| Crystal | Space group | System | Method | Remark | Result |
|---|---|---|---|---|---|
| Sc₃NbO (scandium niobium oxide) | Pm3̄m | - | N12-SX | - | density of states within about 0.2 eV of the Fermi level 0.815 states/eV per atom |
| SrPbCu₂As₂ (strontium lead copper arsenide) | P3̄m1 | at the lattice parameters of SrBaCu₂As₂ | r2SCAN | - | density of states within about 0.2 eV of the Fermi level 0.195 states/eV per atom |
| CrB₄ (chromium tetraboride) | Immm | under biaxial strain of -1.6% in the (001) plane | r2SCAN+rVV10 | - | density of states within about 0.2 eV of the Fermi level 0.079 states/eV per atom; energy relative to the unstrained cell 8.251 meV/atom; mean in-plane stress, positive in tension -11.68 GPa |
| Ti₄C₅ (titanium carbide) | I4/m | at the lattice parameters of Ti₄N₅ | AM05 | - | density of states within about 0.2 eV of the Fermi level 0.360 states/eV per atom |
| HfZr₃C₂As₂ | P3m1 | - | r2SCAN | - | density of states within about 0.2 eV of the Fermi level 0.466 states/eV per atom |
| InGa₂BSb₄ | Pm | (001) biaxial strain, ε∥ = +3%, ε⊥ = 0 | MS-B86bl | doubtful: the average over energy may be far from the value at the Fermi level itself, and can even change the other way | density of states within about 0.2 eV of the Fermi level 0.062 states/eV per atom |
| Cs2KAuF6 | Fm-3m | - | PBEsol+SOC | doubtful: a missing or small moment may come from starting with too little spin, or none | density of states within about 0.2 eV of the Fermi level 1.048 states/eV per atom |
| WPt2 | I4/mmm | - | HSE06 | - | density of states within about 0.2 eV of the Fermi level 0.217 states/eV per atom |
| Pd₄CuAl₃ intermetallic | P4/mmm | - | HSE06 | - | density of states within about 0.2 eV of the Fermi level 0.273 states/eV per atom |
| Mg4RhAu | P4/mmm | - | r2SCAN | - | density of states within about 0.2 eV of the Fermi level 0.256 states/eV per atom; Drude plasma energy (mean over directions) 5.554 eV; Drude plasma energy (in the basal plane) 5.666 eV; Drude plasma energy (along c) 5.322 eV; resistivity times mean free path, ρλ (mean over directions) 15.62 10⁻¹⁶ Ω m²; resistivity times mean free path, ρλ (in the basal plane) 14.95 10⁻¹⁶ Ω m² |
| SnPb5Si2 | I-4 | - | PBEsol | - | density of states within about 0.2 eV of the Fermi level 0.176 states/eV per atom |
| BaSi₂ (barium silicide) | P6/mmm | -0.5% strain applied along the [112̄0] axis | HSE06 | - | density of states within about 0.2 eV of the Fermi level 0.496 states/eV per atom; mean Fermi velocity 7.008 10⁵ m/s; energy relative to the unstrained cell -0.105 meV/atom; uniaxial stress, positive in tension 0.029 GPa |